DFT results

transition-state theory on HSE06-D3(BJ)//r2SCAN+rVV10 with a ωB97M-V cluster correction gives the reaction O-H* + O-In(OH)2* → (O)2In(OH)* + H2O (condensation; following O-H* + InMe3 → O-InMe2* + CH4 and then O-InMe2* + H2O → O-InMe(OH)* + CH4 and then O-InMe(OH)* + H2O → O-In(OH)2* + CH4; the grafted In is bonded to one O and one OH of the surface) on a-SiO₂ at a surface coverage of 4.1 OH/nm² (1.45 nm² cell) (remark: not checked against measurements; one patch of a glass that a learned potential made; the products lie above the transition state) a base-10 logarithm of the rate constant in s⁻¹ for crossing the activation barrier at 100 °C of 10.3, a base-10 logarithm of the rate constant in s⁻¹ for crossing the activation barrier at 200 °C of 10.8, a base-10 logarithm of the rate constant in s⁻¹ for crossing the activation barrier at 300 °C of 11.2 and a base-10 logarithm of the rate constant in s⁻¹ for crossing the activation barrier at 400 °C of 11.4. transition-state theory on HSE06-D3(BJ)//r2SCAN+rVV10 with a ωB97M-V cluster correction gives the reaction SnH3* + H* → SnH2* + H2(g) (elimination from an adsorbed fragment; the group's H leaves with the other site's H) at two bonded surface atoms (Ge-SnH3 and Ge-H) on H-covered Ge(110) surface, apart from the reacting sites (1.36 nm² cell) (remark: not checked against measurements) a log₁₀ of the first-order rate constant for barrier crossing at 300 °C, in s⁻¹ of -3.0, a log₁₀ of the first-order rate constant for barrier crossing at 400 °C, in s⁻¹ of -0.6 and a log₁₀ of the first-order rate constant for barrier crossing at 500 °C, in s⁻¹ of 1.1. transition-state theory on HSE06-D3(BJ)//r2SCAN+rVV10 gives the reaction Si-H* + AlMe3 → Si-AlMe2* + CH4 (ligand exchange on a hydrogen-ended surface) on Si(110), with one H on each top Si atom (1.25 nm² cell) (remark: not checked against measurements) a log10 of the rate constant (s⁻¹) for reaction from the adsorbed state at 300 °C of 3.0 and a log10 of the rate constant (s⁻¹) for reaction from the adsorbed state at 400 °C of 4.5. transition-state theory on rev-vdW-DF2//r2SCAN+rVV10 predicts that the reaction N-Ti(NH2)(NMe2)2* + NH3 → N-Ti(NH2)2(NMe2)* + HNMe2 (co-reactant's ligand exchange; following N-H* + Ti(NMe2)4 → N-Ti(NMe2)3* + HNMe2 and then N-Ti(NMe2)3* + NH3 → N-Ti(NH2)(NMe2)2* + HNMe2; the grafted Ti is bonded to one NH of the surface) on β-phase Si₃N₄(0001) at coverages of 6.0 NH₂ nm⁻² and 6.0 NH nm⁻² (1.50 nm² cell) (remark: r2SCAN+rVV10 missed its lab check on barriers) has a log10 of the rate constant (s⁻¹) for reaction from the adsorbed state at 300 °C of 4.8 and a log10 of the rate constant (s⁻¹) for reaction from the adsorbed state at 400 °C of 5.9.